Within r2SCAN meta-GGA, an O atom (of a hydroxyl; neighbours In at 2.11 Å (which has 6 O), In at 2.24 Å (6 O), In at 2.40 Å (5 O); H at 1.022 Å; 1.02 Å from the defect) at interstitial H (charge -1; as a hydroxyl; nearest metals In at 2.4 Å, In at 2.5 Å, In at 2.7 Å, In at 2.9 Å and In at 2.9 Å) in amorphous In2O3 (remark: such values missed their lab check; a learned potential made the glass; it may ionize in a larger cell; metals trap two of the electrons, and in HSE06 such forms are almost never as stable as charge +1; includes a lasting rearrangement of the glass) is found to have a ¹⁷O C_Q of -4.19 MHz and an asymmetry parameter of the nuclear quadrupole interaction of 0.81.

Within r²SCAN+rVV10, anatase TiO2 with 1 Ga for Ti and 1 interstitial Li in 16 formula units (lowest arrangement found, stress-free, space group C2) (remark: not checked against measurements) is found to have a smallest unit cell dimension of 3.789 angstrom, an intermediate unit-cell length of 3.789 angstrom, a maximum cell edge length, max(a, b, c) of 9.503 angstrom, a cell volume per formula unit of 34.10 Å³ and a maximum atomic offset with respect to the ideal structure of 0.07 angstrom.

the transition state of the gas-phase oxidative addition Mo(CH2CHCHCH2)2 + H2 → MoH2(CH2CHCHCH2)2 (triplet path, step 2 of 2) was studied in ωB97X-D3(BJ), where its scissile H–H bond distance equals 1.24 angstrom, its MBO(H–H), bond broken by the reaction equals 0.20, its Mo···H separation for the shorter bond made in the reaction equals 1.69 angstrom, its Mayer bond order (MBO) of the shorter Mo–H bond made in the reaction equals 0.65, its Mo–H bond length (longer bond formed by the reaction) equals 1.70 angstrom and its Mo-H Mayer index, longer of the reaction's new bonds equals 0.71.

A cobalt substitutional on silicon in 3C-SiC [F-43m] (3C polytype, charge -2, spin 3/2, about Td symmetry, nucleus: C with 4 Si at 1.88 to 1.89 Å, 5.66 Å from the atom with the most spin, mean of 4 alike) was studied in HSE06 hybrid DFT, where its A_iso(¹³C) equals 0.38 MHz, its anisotropic ¹³C HFC A_aniso (A∥ = A_iso + 2A_aniso) equals 0.09 MHz and its Voronoi atomic spin population ρ equals 0.001 electrons.

a single Co adatom on Sb-substituted Ta(110) (Sb in 1/4 of the top layer) was studied in r²SCAN+rVV10 (remark: not checked against measurements; the adatom is metastable, as it's lower once it enters or rearranges the surface; the adatom is partly embedded, or the surface buckles under it; functionals disagree on its spin; the added element's arrangement is assumed), where its activation energy for adatom hopping along the easiest direction equals 0.790 eV and its Ea (exchange mechanism, adatom with surface atom) equals 0.375 eV.

Within harmonic transition-state theory on RPBE//rev-vdW-DF2, the reaction HfCp2NCl* + H* → HfCp2N* + HCl* on Hf/N-terminated HfN(100) (remark: a much lower path may exist; only an estimate, as no saddle converged; a reactant or product has no intact minimum) is found to have a 200 °C forward rate constant per site at unit coverages, log10(k/s⁻¹) of -24.4, a 300 °C forward rate constant per site at unit coverages, log10(k/s⁻¹) of -17.7 and a 400 °C forward rate constant per site at unit coverages, log10(k/s⁻¹) of -13.1.

An ordered monolayer of the alcohol C8H18O (R-OH → RO* + H*, R = octyl, H* on a surface anion) on bare (110) surface of RuO2 (packing density 2.55 molecules/nm², 1 per supercell) was studied in rev-vdW-DF2 (remark: this kind of calculation missed its lab check; r2SCAN+rVV10's magnetism here may be an artefact; without spin, though the layer may be magnetic), where its monolayer thickness (top atom of the uncoated surface to top atom of the molecules, excluding H) equals 5.4 angstrom.

Within r2SCAN meta-GGA, AlAs:Se (F-43m, N_Se = 6.8×10²⁰ cm⁻³, 3.12% of As sites) (periodic dopants in charge state q = 0, undoped lattice parameters from r2SCAN, w/o SOC) (remark: not checked against measurements) is found to have an Ω_cell × rms electron–dopant matrix element Mkk′ for k and k′ 1.11 Å⁻¹ apart at 0.00 eV from the band edge of 56 eV Å³.

The etch step *RuO2F + *F → RuO2F2(g) (the Ru is an adatom, and takes F from the terrace) on Ru(10-10) bearing 1.1 terrace F per nm² (0.92 nm² supercell) was studied in r²SCAN+rVV10 (remark: not checked against measurements; r2SCAN+rVV10's magnetism here may be an artefact; the initial surface has a lower form), where its ΔEr for forming the separated products equals 7.01 eV and its ΔEr to the lowest-energy adsorbed product found equals 0.05 eV.

Within r2SCAN meta-GGA, an O atom (bonded to 3 Ga; 3.23 Å from the defect) at an O vacancy holding one H (charge -1; as H on metal; the missing O was bonded to 3 Ga; nearest metals Ga at 1.4 Å, Ga at 1.5 Å, Ga at 2.6 Å, Ga at 2.8 Å and Ga at 3.4 Å) in amorphous Ga2O3 (remark: such values missed their lab check; a learned potential made the glass; the structure isn't a minimum in HSE06; metals trap two of the electrons) is found to have a ¹⁷O C_Q of 5.28 MHz and an asymmetry parameter of the nuclear quadrupole interaction of 0.34.

Within r²SCAN on HSE06 geometries, a palladium substitutional on zirconium in m-ZrO2 (charge -1, spin 1/2, about C1 symmetry, nucleus: Zr with 7 O at 2.00 to 2.32 Å, 3.94 Å from the atom with the most spin) (remark: hardly checked against measurements for such a metal; the isotropic part lacks core polarization; in a test radical the isotropic part was over 25% off the all-electron value) is found to have an axial hyperfine parameter b of ⁹¹Zr (defined by A∥ = a + 2b) of -1.39 MHz.

Ga on Al's site next to Zn on Al's site in alpha-Al2O3 [R-3c] (charge 0, spin 1/2, about C1 symmetry, nucleus: O with 4 Al at 1.87 to 2.01 Å, 2.52 Å from the atom with the most spin) was studied in PBEsol on HSE06 geometries (remark: HSE06, which gave the structure, may spread the hole too far), where its isotropic ¹⁷O hyperfine constant A_iso equals -8.26 MHz, its ¹⁷O anisotropic HFCC A_aniso (A∥ = A_iso + 2A_aniso) equals -17.0 MHz, its ¹⁷O quadrupole coupling constant equals -1.08 MHz and its Voronoi atomic spin population ρ equals 0.105 electrons.

Within rev-vdW-DF2, AlH(CH3) adsorbed on Al/Ni-terminated NiAl(110) precovered with 3.0 ethylcyclopentadienyl groups per square nanometre (supercell area of 1.64 nm²) (remark: this method missed its lab check on clean surfaces; an adsorbed state may be short-lived) is found to have an E_f relative to Al(s) and CH4(g) of -0.06 eV.

one F atom replacing one O atom in amorphous In-Ga-Zn oxide (In:Ga:Zn atomic ratio 10:1:1) (O site originally coordinated by Zn (2.03 Å) and three In (2.13, 2.16, 2.37 Å), EF at the CBM, referenced to ½F2 and ½O2) was studied in r2SCAN meta-GGA (remark: a learned potential made the glass; not checked against measurements; one site in one model; includes a lasting rearrangement of the glass), where its energy of formation for charge state +1 equals -1.62 eV.

Within r²SCAN molecular dynamics, one impact of a neutral 25 eV Ar atom on β-Si3N4(0001) with OH and NH coverages of 6.0 and 6.0 nm⁻² (impact along the surface normal, b = 1.51 Å relative to H 1.1 Å above the top and b = 0.44 Å relative to H 0.5 Å above the top, slab at 0 K, depths from the host's highest atom, sign negative above it) (remark: one trajectory, not a mean) is found to have a projectile–nearest-atom separation at 1.2 fs of 2.98 angstrom, a projectile–nearest-atom separation at 7.1 fs of 2.44 angstrom, a projectile–nearest-atom separation at 13 fs of 1.95 angstrom, a projectile–nearest-atom separation at 19 fs of 1.60 angstrom, a projectile–nearest-atom separation at 24.9 fs of 1.78 angstrom and a projectile–nearest-atom separation at 26.6 fs of 1.78 angstrom.

OH adsorbed on Ir(211) already carrying 12.8 F adatoms per square nanometre (supercell area of 1.09 nm²) was studied in rev-vdW-DF2 (remark: this method missed its lab check on clean surfaces; the layer rearranges into a higher form than its reference, and a lower one may exist), where its formation energy referenced to gas-phase H2O and H2 equals -0.02 eV and its shift in adsorption energy vs. the clean surface (positive if weaker) equals 0.66 eV.